Simulation summary

According to DFT-r2SCAN, Ba2Sr2Sn3Si5 (Cm) has a density of states N(E) averaged over approximately EF ± 0.4 eV of 0.163 states/eV per atom.

According to DFT-PBEsol, Nb3Ru2Al7 (Fmmm, no. 69) (-1.5% biaxial strain in the (100) plane, other dimensions held) has a density of states N(E) averaged over approximately EF ± 0.4 eV of 0.675 states/eV per atom, a strain energy Es of 8.785 meV per atom and a mean biaxial stress (tension positive) of -6.010 GPa.

At the PBE+D3 level, Sn4SSe5Te2 (P3m1, no. 156) (+3% biaxial strain in the (0001) plane, other dimensions held) shows a density of states N(E) averaged over approximately EF ± 0.4 eV of 0.283 states/eV per atom and a mean biaxial stress (tension positive) of 2.838 GPa.

According to DFT (LDA), Hf2RuTiO8 (C222) has a density of states N(E) averaged over approximately EF ± 0.4 eV of 0.322 states/eV per atom, a spin polarization ratio near the Fermi energy of -59.29 % and a highest spin magnetic moment among all atomic sites of 1.300 μ_B.

At the WC level, Zr2CN (R-3m, no. 166) shows a density of states N(E) averaged over approximately EF ± 0.4 eV of 0.258 states/eV per atom.

At the DFT (LDA) level, TiAlNb5Ru7 (Amm2, no. 38) shows a density of states N(E) averaged over approximately EF ± 0.4 eV of 0.750 states/eV per atom.

At the PBE+D3(BJ) level, HfZrV2S8 (P2/m) (+4.5% shear strain between [010] and [100]) shows a density of states N(E) averaged over approximately EF ± 0.4 eV of 0.490 states/eV per atom, a spin polarization ratio near the Fermi energy of 67.76 %, a highest spin magnetic moment among all atomic sites of 1.056 μ_B, a strain energy Es of 6.521 meV per atom and a tangential stress of 2.480 GPa.

According to LAK, HfTaV4N6 (P3m1, no. 156) has a density of states N(E) averaged over approximately EF ± 0.4 eV of 0.687 states/eV per atom.